Calculated properties

## ScHfPt in #62, neutral vacancy on the Pt sublattice (V_Pt), supercell size: 24 atoms
r²SCAN results
density of states within about 0.4 eV of the Fermi level: 0.673 states/eV per atom

## Ta2O5 in #59, Cr on the Ta site (Cr_Ta), doped with 12.5% chromium
r²SCAN+rVV10 results
net spin moment of the cell: 1 μB

## SrMg2Rh2 in P4/mbm, (100) surface, 3.9 Å film
PBEsol+DMFT results
largest lasting moment of a d shell in the paramagnet: 0.048 μB
largest instantaneous moment of a d shell: 0.891 μB
mass enhancement of the quasiparticles: 1.075

## Pt2CuZn in #123, Li on the Cu site (Li_Cu), substituted fraction x = 1/8
r²SCAN results
substitution energy: -0.85 eV